DFT results

At the PBEsol level, TiAl in P-6m2 shows a volume of 16.3 Å³/atom.
According to SevenNet-0 (machine-learned potential), InGa₂AlO₆ in R3 (remark: without LO-TO splitting) has a highest zone-center phonon of 641 cm-1.
According to PBE, TiO₂ in P4₂/nmc (remark: doubtful: it includes the strain energy of another functional's geometry) has an energy relative to the P21/c structure of 76.90 meV/atom.
According to r2SCAN, LaYIn₂O₆ in P3m1 (at p = 9 GPa) has a hole mass (harmonic mean over directions) of 3.802 m_e.
According to PBE, NbVC₂ in R3̄m has a formation energy of -0.52 eV/atom.
According to PBE, Zr₃CN in R3c (+1.2% equibiaxial strain in (0001)) has a volume of 15.3 Å³/atom.
According to optB88-vdW, MnMoAs2Cl2 in Cm has a density of states within about 0.2 eV of the Fermi level of 0.474 states/eV per atom, a spin polarisation near the Fermi level of -4.38 % and a largest spin moment on one atom of 2.767 μB.
At the PET-OMat-S (machine-learned potential) level, MgHf in R3̄m (remark: without LO-TO splitting) shows a highest zone-center phonon of 220 cm-1.
At the rVV10 level, GeBi3SbTe7 in P3m1 shows a computed band gap of 0.32 eV.
At the LDA level, BaBiO₂Cl in Cmcm (remark: without LO-TO splitting) shows a highest zone-center phonon of 560 cm-1.
At the r²SCAN+rVV10 level, NdVO₃ in Pm3̄m (at p = 3 GPa) shows a density of states within about 0.2 eV of the Fermi level of 1.415 states/eV per atom, a spin polarisation near the Fermi level of 99.29 % and a largest spin moment on one atom of 3.086 μB.
At the PBEsol level, Sc₂InN₃ in Immm (-1.2% equibiaxial strain in (001)) shows a volume of 11.5 Å³/atom.
According to r²SCAN+rVV10, PbGeSe₃ in P3m1 (remark: doubtful: it relaxed to a cell whose proportions differ from the given one's by over 8%) has a density of states within about 0.2 eV of the Fermi level of 0.281 states/eV per atom.
According to PBEsol, HfNbSi₄ in Amm2 has a formation energy of -0.57 eV/atom.
According to PET-OMAD-S (machine-learned potential), W6HgSiSe6 in P-6 has a volume of 19.2 Å³/atom.
At the PBEsol level, TiCoSi in P-62m (+2% uniaxial strain along [1-100], other dimensions held) shows a mean distance to the nearest neighbour of 2.401 Å, a shortest distance from Si to its first shell of neighbours of 2.315 Å and a longest distance from Si to its first shell of neighbours of 2.610 Å.